Calculated properties

EAM (force field) predicts that dhcp Cu (+1.5% strain along [11-20], no Poisson relaxation) has a minimum optical phonon frequency ω_min at the Γ point (imaginary modes negative) of 74.76 cm^-1.
LAK predicts that Ta5CN4 (#166) (at 4.5 GPa) has an average DOS within approximately ±0.2 eV of the Fermi level of 0.348 states/eV per atom.
DFT-LDA predicts that tantalum molybdenum carbide (TaMoC2) (#123) (remark: doubtful: it includes the strain energy of another functional's geometry) has a formation energy from the elements of -0.27 eV atom⁻¹.
DFT (PBEsol) predicts that KLaZr2O6 (I-42m) (+1.5% biaxial strain in the (100) plane) has a lattice constant c of 8.516 Å, a D_calc of 5.451 g/cm³, an avg. NN distance rNN of 2.203 Å, a minimum distance from O to its nearest neighbors of 2.089 Å, a longest O–neighbour distance in the first coordination sphere of 2.139 Å and a lattice strain perpendicular to the (100) planes of -1.360 %.
DFT (PBEsol) predicts that gallium aluminum antimonide (GaAl4Sb5) (#44) has a D_calc of 4.473 g/cm³, an avg. NN distance rNN of 2.662 Å, a cell length a of 4.360 Å, a b lattice parameter of 21.77 Å, a lattice constant c of 6.151 Å and a mean distance d_avg of the 4 nearest atoms from the Sb site of 2.667 Å.
PET-OMat-S (machine-learned potential) gives RuRhCo intermetallic (#44) a volume of 12.8 Å³ per atom.
r2SCAN meta-GGA gives a nanosheet of tungsten molybdenum sulfide (WMoS4) (remark: doubtful: the gap is so narrow that the bands may be crossed or inverted) a calculated band gap of 0.05 eV.
WC predicts that wurtzite ZnSe (P63mc) has an electron band mass of 0.08 m_e. As measured, ZnSe (zincblende, F-43m) has an electron mass of 0.14 m_e.